Calculated properties

formula & symmetry & case & functional & remark & result \\
\hline
Pt$_{2}$GeSi & Pmn2$_{1}$ & biaxial ε$_{∥}$ = -1%, (010) plane & SevenNet-l3i5 (machine-learned potential) & - & cell volume per atom 16.1 Å³ per atom \\
Hf$_{2}$TiCN$_{2}$ & Imm2 & - & PBE & - & ρ 10.86 g cm⁻³; ⟨d$_{NN}$⟩ 2.217 angstrom; cell length a 3.173 angstrom; lattice constant b 4.504 angstrom; unit-cell parameter c 9.515 angstrom; average Ti-site bond length (6 nearest neighbors) 2.233 angstrom \\
B$_{4}$N$_{3}$P & P-6m2 & - & LDA & doubtful: it includes the strain energy of another functional's geometry & formation energy -0.41 eV per atom \\
InNbO$_{2}$S$_{2}$ & P2$_{1}$ & - & HSE06@PBE & - & calculated minimum direct band gap 2.994 eV \\